Relaxed structures from a DFT study of interstitial O near the interface of SiO2 on the polar faces of 4H-SiC

They can include metastable forms and reference structures, such as a clean host or a free molecule. Learned potentials proposed many of the starting structures, and made any amorphous part.

A periodic cell (C91H8O64Si120), relaxed in r2SCAN:
283
Lattice="11.0972 0 0 -0.4268 11.089 0 -0.8096 0.6209 25.9901" pbc="T T T"
Si 2.748 5.877 0.428
C 3.14 7.719 0.497
C 0.922 5.337 0.553
C 4.863 1.769 0.728
C 6.107 6.882 0.669
C 8.242 9.084 0.698
C 2.301 10.613 0.741
C 10.833 0.169 0.769
C 7.918 1.107 0.758
C 1.882 2.44 0.823
C 9.964 3.115 0.783
C 6.898 3.976 0.839
C 9.144 6.11 0.776
C 0.159 8.337 0.762
C 5.271 9.878 0.794
Si 7.824 7.355 1.329
Si 4.833 8.115 1.299
Si 1.885 8.851 1.286
Si 7.006 10.371 1.288
Si 1.453 0.7 1.395
Si 6.551 2.236 1.394
Si 0.59 3.642 1.362
Si 8.673 4.373 1.394
Si -0.236 6.61 1.352
Si 9.966 9.541 1.359
Si 4.001 11.108 1.382
Si 9.61 1.417 1.495
Si 3.544 2.992 1.509
Si 5.64 5.232 1.509
C 3.698 4.966 1.645
C 3 5.619 3.125
C -0.162 6.543 3.219
C 7.909 7.317 3.223
C 4.9 8.04 3.205
C 1.946 8.767 3.183
C 10.02 9.519 3.241
C 7.046 10.316 3.203
C 1.49 0.644 3.277
C 9.618 1.393 3.332
C 6.611 2.152 3.276
C 0.661 3.606 3.259
C 8.77 4.359 3.27
C 4.051 11.011 3.262
C 3.645 2.797 3.353
C 5.841 5.115 3.354
Si 1.597 6.99 3.733
Si 6.618 8.564 3.832
Si 6.186 0.422 3.883
Si 3.203 1.107 3.937
Si 0.232 1.884 3.921
Si 8.323 2.635 3.907
Si 5.35 3.371 3.937
Si 2.384 4.042 3.922
Si 10.488 4.829 3.877
Si 7.519 5.598 3.916
Si 4.548 6.316 3.916
Si 9.631 7.794 3.856
Si 3.64 9.275 3.855
Si 0.644 9.991 3.865
Si 8.747 10.749 3.896
C 1.554 7.023 5.679
C 9.628 7.787 5.748
C 6.624 8.549 5.739
C 6.194 0.402 5.775
C 3.207 1.125 5.819
C 0.23 1.877 5.8
C 8.327 2.621 5.788
C 5.348 3.365 5.814
C 2.368 4.089 5.801
C 10.479 4.829 5.763
C 7.5 5.589 5.793
C 4.502 6.332 5.792
C 3.643 9.277 5.757
C 0.653 9.997 5.763
C 8.753 10.74 5.779
Si -0.169 6.556 6.343
Si 1.502 0.635 6.42
Si 9.607 1.379 6.395
Si 6.62 2.118 6.411
Si 3.643 2.856 6.431
Si 0.661 3.604 6.405
Si 8.77 4.347 6.395
Si 5.781 5.099 6.404
Si 2.801 5.818 6.4
Si 7.909 7.319 6.376
Si 4.923 8.056 6.397
Si 1.943 8.76 6.363
Si 10.042 9.51 6.392
Si 7.045 10.262 6.404
Si 4.067 10.993 6.418
C -0.178 6.567 8.23
C 1.498 0.646 8.305
C 9.602 1.372 8.268
C 6.613 2.107 8.288
C 3.642 2.861 8.317
C 0.663 3.607 8.277
C 8.763 4.34 8.268
C 5.763 5.098 8.277
C 2.787 5.826 8.293
C 7.896 7.324 8.251
C 4.921 8.054 8.285
C 1.934 8.772 8.264
C 10.038 9.517 8.281
C 7.043 10.264 8.299
C 4.065 10.996 8.308
Si 9.195 6.101 8.833
Si 7.902 0.899 8.935
Si 1.932 2.379 8.937
Si 10.061 3.086 8.868
Si 7.023 3.841 8.864
Si 4.064 4.591 8.933
Si 1.077 5.331 8.914
Si 6.197 6.82 8.91
Si 3.218 7.554 8.92
Si 0.226 8.283 8.899
Si 8.326 9.033 8.917
Si 5.34 9.768 8.945
Si 2.356 10.499 8.92
Si -0.642 11.245 8.919
Si 4.913 1.628 8.962
C 10.065 3.077 10.723
C 7.005 3.833 10.712
C 9.185 6.106 10.684
C 7.899 0.907 10.845
C 1.927 2.391 10.836
C 4.062 4.595 10.832
C 1.069 5.33 10.818
C 6.189 6.819 10.807
C 3.216 7.562 10.82
C 0.215 8.281 10.794
C 8.318 9.032 10.812
C 5.333 9.77 10.846
C 2.347 10.507 10.809
C -0.65 11.257 10.811
C 4.905 1.629 10.884
Si 8.753 4.341 11.12
Si 1.49 0.658 11.418
Si 5.792 5.08 11.411
Si 2.786 5.838 11.437
Si -0.237 6.549 11.407
Si 7.905 7.287 11.409
Si 1.917 8.786 11.428
Si 10.034 9.527 11.412
Si 9.605 1.409 11.469
Si 6.627 2.148 11.475
Si 3.625 2.881 11.498
Si 0.618 3.604 11.45
Si 4.92 8.049 11.481
Si 7.041 10.265 11.461
Si 4.04 10.979 11.497
C 8.752 4.329 12.844
C 1.489 0.662 13.273
C 5.83 5.071 13.296
C 2.802 5.856 13.319
C -0.272 6.523 13.312
C 7.917 7.26 13.308
C 1.891 8.784 13.303
C 10.03 9.544 13.282
C 7.034 10.268 13.348
C 9.598 1.44 13.442
C 6.632 2.166 13.413
C 3.602 2.901 13.446
C 0.576 3.608 13.385
C 4.927 8.045 13.428
C 4.028 10.964 13.421
Si 7.653 5.426 13.824
Si 8.372 2.868 13.903
Si 10.216 4.779 13.86
Si 4.556 6.288 13.93
Si 1.44 7.055 13.889
Si 9.61 7.804 13.876
Si 0.63 10.032 13.898
Si 8.743 10.767 13.946
Si 6.178 0.413 13.985
Si 3.172 1.135 13.971
Si 0.239 1.865 13.993
Si 5.353 3.404 13.982
Si 2.271 4.182 13.957
Si 6.671 8.515 13.982
Si 3.559 9.199 14.065
C 8.745 4.394 15.168
H 1.295 7.122 15.335
O 2.029 4.509 15.536
O 9.541 7.946 15.51
O 0.676 10.206 15.544
O 6.053 0.406 15.6
O 2.955 1.025 15.604
O 5.466 3.623 15.619
O 4.732 6.156 15.568
O 6.985 8.558 15.616
O 8.742 10.516 15.579
O 0.427 1.658 15.656
O 3.303 8.914 15.685
Si 1.525 0.545 16.228
Si 8.481 9.008 16.15
H 8.733 4.436 16.253
Si 5.107 4.906 16.543
Si 2.312 5.117 16.995
H 10.335 1.73 17.082
O 2.355 6.731 17.133
Si 3.001 8.233 17.15
Si 6.16 0.762 17.158
O 7.389 1.793 17.332
O 3.779 4.572 17.412
O 4.823 1.514 17.694
O 6.185 5.286 17.68
O 8.705 8.985 17.724
O 1.192 11.507 17.83
O 9.946 1.526 17.944
O 1.244 4.357 17.94
O 4.441 8.194 17.876
O 5.967 10.434 17.921
O 1.988 9.094 18.084
Si 8.555 2.189 18.377
O 8.681 3.814 18.462
O 8.861 6.516 18.705
Si 5.489 9.093 18.704
Si 8.318 8.023 18.958
Si 1.41 10.334 18.959
Si 4.436 2.247 19.089
O 6.708 8.099 19.072
O 2.854 2.565 19.164
Si 1.664 3.635 19.33
Si 5.795 5.064 19.278
O 5.317 3.534 19.437
Si 8.633 5.093 19.457
O -0.021 10.083 19.659
O 8.105 1.568 19.804
H 4.793 6.005 19.766
O 0.386 2.94 20.037
O 7.166 5.196 20.135
O 4.811 9.585 20.079
O 4.866 1.198 20.229
O 2.143 4.881 20.249
O 2.441 10.659 20.191
O 8.977 8.629 20.289
O 9.755 4.888 20.597
Si 3.99 10.821 20.703
Si 9.996 9.762 20.821
Si -0.525 3.625 21.205
Si 8.605 1.267 21.305
O 9.132 11.042 21.31
O 0.956 6.836 21.609
Si 1.653 5.38 21.694
O 9.534 2.529 21.757
O -0.33 9.12 22.09
O 7.278 1.105 22.247
O 0.545 4.294 22.258
O 4.448 10.852 22.261
O 3.025 5.491 22.523
Si 0.132 7.708 22.697
Si 5.974 0.617 23.116
O 9.908 6.848 23.143
O 5.151 1.776 23.885
O 1.15 8.003 23.932
O 8.681 4.502 24.049
Si 3.676 5.416 23.976
O 5.137 6.134 24.078
O 3.965 8.345 24.199
O 2.349 10.25 24.235
O 9.73 2.127 24.336
O 6.655 8.381 24.27
O 8.659 10.497 24.332
O 6.103 10.802 24.328
O -0.03 11.339 24.328
O 2.572 1.722 24.407
O 3.946 3.921 24.401
Si 9.455 5.918 24.383
Si 2.445 8.694 24.652
Si 3.992 2.393 24.825
Si 5.309 7.599 24.766
Si 7.264 9.803 24.835
Si 10.034 0.632 24.894
Si 1.475 11.423 24.889
Si 8.731 3.197 25.046
O 2.576 6.013 24.988
O -0.258 5.58 25.171
O 7.392 2.21 25.347
O 8.463 6.81 25.31
H 1.117 3.074 25.718
H 6.075 4.612 25.734
H -0.672 8.93 25.655
H 4.438 10.512 25.691

A periodic cell (C91H8O64Si120, charge -1, net moment 1 μB), relaxed in r2SCAN:
283
Lattice="11.0972 0 0 -0.4268 11.089 0 -0.8096 0.6209 25.9901" pbc="T T T"
C 1.015 5.279 0.626
Si 2.864 5.778 0.592
C 3.205 7.639 0.568
C 4.953 1.632 0.69
C 6.188 6.831 0.666
C 8.295 9.037 0.69
C 10.883 0.11 0.769
C 7.991 1.038 0.753
C 1.938 2.362 0.808
C 10.056 3.052 0.79
C 7.071 3.886 0.793
C 9.224 6.064 0.801
C 0.216 8.283 0.792
C 5.333 9.798 0.796
C 2.349 10.543 0.763
C 4.111 4.563 1.061
Si 7.883 7.314 1.333
Si 4.894 8.053 1.315
Si 1.938 8.786 1.335
Si 7.055 10.317 1.287
Si 1.496 0.642 1.395
Si 6.624 2.174 1.362
Si 3.654 2.841 1.394
Si 0.664 3.581 1.381
Si 8.779 4.315 1.393
Si 5.803 5.118 1.383
Si -0.158 6.564 1.405
Si 10.012 9.491 1.367
Si 4.063 11.023 1.372
Si 9.667 1.365 1.5
C 2.78 5.817 3.248
C 7.906 7.307 3.227
C 4.906 8.041 3.21
C 1.936 8.779 3.232
C 7.061 10.297 3.203
C 1.499 0.643 3.278
C 9.635 1.376 3.337
C 6.626 2.138 3.253
C 3.644 2.837 3.284
C 0.658 3.598 3.266
C 8.774 4.345 3.271
C 5.798 5.105 3.275
C -0.185 6.552 3.271
C 10.028 9.506 3.253
C 4.063 11.01 3.257
Si 4.453 6.31 3.838
Si 6.614 8.548 3.831
Si 6.196 0.413 3.869
Si 3.211 1.135 3.908
Si 0.246 1.885 3.921
Si 8.331 2.622 3.895
Si 5.344 3.372 3.882
Si 2.379 4.131 3.853
Si 10.487 4.831 3.888
Si 7.487 5.586 3.885
Si 1.548 7.029 3.852
Si 9.617 7.784 3.872
Si 3.636 9.274 3.861
Si 0.651 9.998 3.877
Si 8.756 10.736 3.897
C 6.616 8.549 5.74
C 6.194 0.402 5.768
C 3.208 1.136 5.801
C 0.228 1.881 5.803
C 8.325 2.619 5.781
C 5.344 3.365 5.78
C 2.366 4.095 5.776
C 10.475 4.835 5.777
C 7.484 5.585 5.773
C 4.492 6.329 5.76
C 1.507 7.066 5.769
C 9.61 7.792 5.766
C 3.634 9.279 5.767
C 0.644 10.011 5.779
C 8.75 10.74 5.783
Si 1.502 0.646 6.414
Si 9.606 1.38 6.388
Si 6.614 2.122 6.39
Si 3.636 2.87 6.404
Si 0.668 3.612 6.392
Si 8.762 4.349 6.382
Si 5.762 5.102 6.376
Si 2.786 5.829 6.38
Si -0.19 6.567 6.375
Si 7.894 7.316 6.369
Si 4.912 8.045 6.378
Si 1.928 8.778 6.393
Si 10.035 9.514 6.396
Si 7.04 10.261 6.397
Si 4.062 10.998 6.404
C 1.496 0.654 8.306
C 9.597 1.377 8.266
C 6.606 2.112 8.276
C 3.637 2.868 8.305
C 0.659 3.613 8.273
C 8.752 4.344 8.264
C 5.753 5.099 8.263
C 2.78 5.831 8.291
C -0.198 6.57 8.257
C 7.884 7.323 8.251
C 4.911 8.055 8.279
C 1.927 8.788 8.29
C 10.03 9.521 8.289
C 7.036 10.266 8.297
C 4.059 11.003 8.303
Si 9.181 6.102 8.837
Si 7.895 0.904 8.924
Si 4.906 1.635 8.948
Si 1.928 2.387 8.928
Si 10.056 3.093 8.858
Si 7.013 3.845 8.85
Si 4.055 4.597 8.92
Si 1.07 5.336 8.91
Si 6.184 6.821 8.899
Si 3.209 7.557 8.916
Si 0.217 8.289 8.906
Si 8.317 9.034 8.912
Si 5.33 9.77 8.933
Si 2.352 10.51 8.924
Si -0.646 11.252 8.915
C 10.058 3.082 10.719
C 6.997 3.837 10.705
C 9.173 6.109 10.69
C 7.892 0.911 10.84
C 1.921 2.397 10.834
C 4.055 4.599 10.827
C 1.062 5.334 10.82
C 6.18 6.821 10.803
C 3.208 7.566 10.821
C 0.207 8.286 10.803
C 8.31 9.035 10.812
C 5.325 9.774 10.841
C 2.342 10.516 10.815
C -0.656 11.262 10.811
C 4.899 1.635 10.878
Si 8.744 4.344 11.115
Si 1.485 0.665 11.415
Si 0.611 3.609 11.444
Si 5.784 5.083 11.402
Si 2.78 5.842 11.433
Si -0.246 6.552 11.405
Si 7.895 7.29 11.405
Si 1.911 8.792 11.426
Si 10.026 9.532 11.409
Si 9.599 1.415 11.461
Si 6.619 2.153 11.465
Si 3.619 2.886 11.491
Si 4.912 8.053 11.474
Si 7.033 10.27 11.453
Si 4.035 10.986 11.492
C 8.745 4.33 12.841
C 1.483 0.667 13.274
C 5.823 5.074 13.291
C 2.796 5.859 13.319
C -0.279 6.526 13.313
C 7.908 7.263 13.306
C 1.885 8.789 13.305
C 10.023 9.549 13.283
C 7.027 10.272 13.344
C 9.591 1.444 13.441
C 6.626 2.169 13.408
C 3.596 2.905 13.444
C 0.57 3.612 13.385
C 4.921 8.049 13.424
C 4.024 10.969 13.421
Si 7.646 5.429 13.819
Si 8.365 2.87 13.898
Si 10.208 4.781 13.857
Si 4.55 6.292 13.924
Si 1.434 7.058 13.887
Si 9.603 7.808 13.872
Si 0.623 10.037 13.896
Si 8.735 10.772 13.942
Si 6.173 0.418 13.981
Si 3.166 1.139 13.969
Si 0.233 1.869 13.991
Si 5.348 3.407 13.976
Si 2.265 4.186 13.955
Si 6.663 8.519 13.976
Si 3.555 9.204 14.06
C 8.737 4.396 15.165
H 1.289 7.126 15.334
O 2.028 4.51 15.536
O 9.533 7.95 15.508
O 0.67 10.21 15.545
O 6.057 0.414 15.599
O 2.951 1.029 15.603
O 5.463 3.627 15.615
O 4.731 6.161 15.564
O 6.976 8.564 15.613
O 8.733 10.521 15.576
O 0.424 1.662 15.657
O 3.303 8.921 15.683
Si 8.472 9.013 16.145
Si 1.522 0.548 16.228
H 8.724 4.438 16.251
Si 5.109 4.912 16.538
Si 2.314 5.122 16.993
H 10.337 1.743 17.065
O 2.357 6.737 17.129
Si 3.003 8.238 17.145
Si 6.163 0.766 17.157
O 7.389 1.798 17.339
O 3.782 4.58 17.409
O 4.822 1.513 17.691
O 6.189 5.291 17.673
O 8.697 8.988 17.718
O 1.192 11.507 17.831
O 9.951 1.534 17.927
O 1.249 4.368 17.944
O 4.443 8.198 17.872
O 5.969 10.435 17.917
O 1.996 9.099 18.083
Si 8.563 2.192 18.377
O 8.687 3.817 18.463
O 8.863 6.52 18.704
Si 5.488 9.097 18.703
Si 8.313 8.027 18.954
Si 1.416 10.336 18.961
Si 4.439 2.249 19.086
O 6.703 8.097 19.066
O 2.859 2.574 19.16
Si 1.672 3.647 19.336
Si 5.801 5.065 19.272
O 5.329 3.533 19.422
Si 8.641 5.097 19.46
O -0.012 10.067 19.657
O 8.128 1.563 19.802
H 4.797 6.003 19.759
O 0.392 2.95 20.035
O 7.17 5.199 20.13
O 4.811 9.591 20.076
O 4.87 1.202 20.226
O 2.447 10.668 20.192
O 2.154 4.89 20.253
O 8.963 8.642 20.28
O 9.765 4.895 20.596
Si 3.996 10.828 20.712
Si 10.004 9.751 20.823
Si -0.512 3.635 21.212
Si 8.631 1.265 21.307
O 9.166 11.048 21.305
O 0.997 6.836 21.638
Si 1.687 5.376 21.715
O 9.544 2.538 21.755
O -0.342 9.084 22.08
O 7.305 1.089 22.237
O 0.563 4.292 22.259
O 4.465 10.862 22.263
O 3.064 5.451 22.531
Si 0.146 7.692 22.723
Si 6.005 0.614 23.121
O 9.943 6.798 23.159
O 5.209 1.82 23.848
Si 3.632 5.407 24.035
O 1.116 8.04 23.959
O 8.78 4.455 24.072
O 5.137 6.055 24.133
O 4.018 8.297 24.206
O 9.818 2.071 24.33
O 6.69 8.342 24.251
O 2.421 10.139 24.307
O 8.689 10.46 24.319
O 6.132 10.775 24.314
O 0.023 11.242 24.343
O 2.63 1.602 24.386
O 3.807 3.883 24.443
Si 9.532 5.882 24.426
Si 2.483 8.557 24.702
Si 4.012 2.344 24.808
Si 5.354 7.545 24.771
Si 7.293 9.765 24.827
O 2.514 6.173 24.917
Si 1.531 11.317 24.91
Si 9.664 11.658 24.897
Si 8.822 3.138 25.056
O -0.18 5.59 25.222
O 7.488 2.133 25.34
O 8.507 6.763 25.329
H 1.113 3.006 25.701
H 6.246 4.531 25.687
H -0.606 8.867 25.686
H 4.479 10.441 25.694

A periodic cell (C91H8O64Si120, charge -2), relaxed in r2SCAN:
283
Lattice="11.0972 0 0 -0.4268 11.089 0 -0.8096 0.6209 25.9901" pbc="T T T"
C 4.175 4.51 0.643
C 8.004 1.029 0.749
C 4.968 1.605 0.676
C 1.024 5.292 0.658
C 6.189 6.846 0.705
C 3.21 7.688 0.687
C 8.309 9.028 0.698
C 10.892 0.108 0.766
C 1.947 2.37 0.784
C 10.067 3.045 0.784
C 7.092 3.876 0.782
Si 2.876 5.834 0.806
C 9.229 6.061 0.815
C 0.227 8.291 0.815
C 5.349 9.805 0.799
C 2.353 10.549 0.775
Si 6.629 2.166 1.338
Si 3.691 2.878 1.296
Si 5.773 5.095 1.302
Si 7.879 7.31 1.339
Si 4.902 8.075 1.333
Si 7.066 10.313 1.271
Si 1.508 0.653 1.376
Si 0.671 3.583 1.363
Si 8.785 4.308 1.383
Si -0.159 6.573 1.408
Si 1.945 8.814 1.368
Si 10.021 9.492 1.367
Si 4.071 11.021 1.361
Si 9.677 1.361 1.491
C 6.629 2.141 3.24
C 3.65 2.867 3.219
C 5.776 5.102 3.222
C 2.777 5.831 3.159
C 7.91 7.312 3.235
C 4.914 8.059 3.232
C 7.066 10.302 3.2
C 1.5 0.657 3.269
C 9.637 1.381 3.333
C 0.658 3.605 3.256
C 8.773 4.348 3.265
C -0.184 6.561 3.277
C 1.93 8.799 3.262
C 10.031 9.514 3.259
C 4.065 11.02 3.255
Si 5.341 3.381 3.845
Si 2.383 4.141 3.811
Si 4.455 6.319 3.804
Si 1.549 7.041 3.837
Si 6.619 8.556 3.83
Si 6.199 0.419 3.854
Si 3.216 1.162 3.869
Si 0.249 1.894 3.907
Si 8.33 2.626 3.88
Si 10.485 4.837 3.875
Si 7.469 5.587 3.851
Si 9.618 7.791 3.87
Si 3.638 9.288 3.863
Si 0.65 10.015 3.879
Si 8.757 10.742 3.889
C 2.367 4.11 5.749
C 4.485 6.335 5.739
C 6.619 8.558 5.742
C 6.195 0.409 5.76
C 3.208 1.155 5.778
C 0.227 1.892 5.795
C 8.324 2.625 5.772
C 5.342 3.372 5.757
C 10.472 4.843 5.768
C 7.475 5.59 5.754
C 1.513 7.069 5.758
C 9.612 7.8 5.767
C 3.634 9.293 5.771
C 0.642 10.025 5.783
C 8.749 10.749 5.78
Si 1.504 0.66 6.399
Si 9.605 1.39 6.375
Si 6.611 2.131 6.371
Si 3.636 2.884 6.38
Si 0.669 3.623 6.372
Si 8.756 4.356 6.363
Si 5.756 5.107 6.353
Si 2.787 5.836 6.367
Si -0.189 6.574 6.361
Si 7.893 7.321 6.355
Si 4.91 8.053 6.362
Si 1.929 8.788 6.381
Si 10.034 9.524 6.389
Si 7.04 10.27 6.387
Si 4.061 11.013 6.387
C 5.749 5.107 8.249
C -0.197 6.578 8.249
C 7.882 7.329 8.242
C 1.496 0.666 8.297
C 9.596 1.387 8.258
C 6.603 2.122 8.264
C 3.635 2.88 8.291
C 0.66 3.623 8.262
C 8.75 4.353 8.252
C 2.779 5.838 8.282
C 4.908 8.061 8.27
C 1.925 8.795 8.283
C 10.028 9.531 8.285
C 7.034 10.276 8.29
C 4.055 11.015 8.293
Si 10.056 3.103 8.844
Si 7.01 3.854 8.835
Si 9.18 6.11 8.824
Si 7.892 0.914 8.91
Si 4.902 1.647 8.933
Si 1.928 2.398 8.916
Si 4.053 4.606 8.908
Si 1.07 5.344 8.9
Si 6.182 6.827 8.885
Si 3.206 7.564 8.906
Si 0.215 8.297 8.895
Si 8.314 9.042 8.899
Si 5.327 9.779 8.918
Si 2.349 10.52 8.911
Si -0.647 11.262 8.902
C 10.058 3.093 10.71
C 6.995 3.846 10.693
C 9.171 6.117 10.679
C 7.889 0.921 10.829
C 1.919 2.407 10.827
C 4.051 4.608 10.822
C 1.061 5.342 10.815
C 6.177 6.829 10.791
C 3.204 7.571 10.817
C 0.204 8.294 10.793
C 8.306 9.043 10.802
C 5.321 9.783 10.829
C 2.338 10.524 10.805
C -0.658 11.272 10.801
C 4.894 1.646 10.87
Si 8.742 4.352 11.103
Si 1.482 0.674 11.405
Si 9.597 1.424 11.449
Si 0.611 3.619 11.44
Si 5.781 5.091 11.391
Si 2.775 5.847 11.435
Si -0.248 6.56 11.394
Si 7.892 7.298 11.389
Si 1.907 8.8 11.414
Si 10.023 9.541 11.396
Si 7.03 10.279 11.439
Si 6.616 2.163 11.453
Si 3.614 2.897 11.488
Si 4.909 8.06 11.46
Si 4.031 10.996 11.478
C 8.742 4.338 12.83
C 1.48 0.677 13.264
C 5.819 5.082 13.279
C 2.789 5.864 13.333
C -0.283 6.534 13.302
C 7.904 7.271 13.291
C 1.88 8.798 13.292
C 10.019 9.558 13.27
C 7.023 10.281 13.331
C 9.588 1.453 13.432
C 6.623 2.178 13.396
C 3.589 2.917 13.449
C 0.567 3.622 13.387
C 4.918 8.056 13.41
C 4.02 10.979 13.405
Si 10.203 4.791 13.849
Si 7.641 5.438 13.806
Si 8.361 2.879 13.888
Si 4.55 6.3 13.919
Si 1.427 7.071 13.884
Si 9.598 7.816 13.856
Si 0.619 10.047 13.886
Si 8.731 10.779 13.93
Si 6.169 0.427 13.969
Si 3.163 1.147 13.961
Si 0.229 1.877 13.985
Si 5.346 3.416 13.969
Si 2.254 4.195 13.987
Si 6.659 8.527 13.96
Si 3.552 9.215 14.04
C 8.73 4.407 15.155
H 1.271 7.144 15.329
O 9.529 7.955 15.49
O 0.664 10.22 15.534
O 6.045 0.422 15.585
O 2.95 1.032 15.594
O 0.425 1.671 15.649
O 5.475 3.635 15.605
O 1.995 4.501 15.581
O 4.751 6.17 15.555
O 6.972 8.568 15.595
O 8.727 10.526 15.563
O 3.301 8.938 15.659
Si 8.468 9.016 16.129
Si 1.521 0.555 16.223
H 8.714 4.448 16.241
Si 5.129 4.921 16.53
Si 2.329 5.132 17.032
Si 6.167 0.763 17.147
H 10.351 1.773 17.074
O 2.376 6.749 17.099
Si 3.013 8.249 17.12
O 7.393 1.798 17.312
O 3.806 4.585 17.399
O 4.824 1.49 17.7
O 6.208 5.297 17.663
O 8.696 8.98 17.697
O 1.625 0.425 17.822
O 4.46 8.196 17.821
O 9.952 1.538 17.922
O 5.995 10.427 17.887
O 1.322 4.468 18.096
O 2.011 9.109 18.057
Si 8.557 2.186 18.37
O 8.678 3.81 18.459
O 8.871 6.51 18.682
Si 5.497 9.09 18.668
Si 8.309 8.012 18.93
Si 1.416 10.332 18.948
O 6.698 8.074 19.026
Si 4.457 2.236 19.101
O 2.888 2.6 19.183
Si 5.816 5.053 19.264
O 5.383 3.506 19.392
Si 1.734 3.691 19.475
Si 8.65 5.093 19.457
O -0.02 10.044 19.61
H 4.788 5.968 19.743
O 8.108 1.529 19.774
O 4.797 9.579 20.023
O 0.421 2.97 20.089
O 7.179 5.212 20.123
O 4.873 1.183 20.237
O 2.441 10.66 20.178
O 8.933 8.649 20.25
O 2.248 4.813 20.511
O 9.769 4.892 20.587
Si 3.993 10.8 20.703
Si 10.003 9.733 20.789
Si -0.533 3.633 21.245
Si 8.62 1.235 21.281
O 9.191 11.047 21.264
O 9.494 2.532 21.724
O 1.009 6.784 21.736
Si 1.688 5.32 21.962
O -0.353 9.042 22.019
O 7.304 1.006 22.201
O 4.475 10.781 22.241
O 0.467 4.26 22.359
Si 0.119 7.684 22.755
O 2.884 5.376 22.971
Si 5.596 11.603 23.108
O 9.903 6.78 23.152
O 5.251 1.694 23.861
O 0.956 8.14 24.026
O 8.816 4.44 24.082
O 9.82 2.04 24.313
O 3.93 3.759 24.325
O 5.071 6.018 24.315
O 6.734 8.266 24.282
O 4.069 8.36 24.257
O 8.722 10.411 24.327
O 6.175 10.689 24.29
O 0.04 11.22 24.346
O 2.672 1.5 24.373
Si 9.565 5.87 24.44
O 2.413 10.009 24.376
Si 3.552 5.333 24.541
Si 4.047 2.262 24.782
Si 5.345 7.535 24.805
Si 2.464 8.361 24.756
Si 7.33 9.697 24.83
Si 1.559 11.224 24.908
Si 9.683 11.63 24.89
Si 8.839 3.116 25.049
O 2.466 6.579 24.986
O -0.13 5.611 25.235
O 7.507 2.112 25.337
O 8.547 6.749 25.351
H 1.096 2.996 25.676
H 6.27 4.513 25.675
H -0.564 8.875 25.709
H 4.472 10.412 25.697
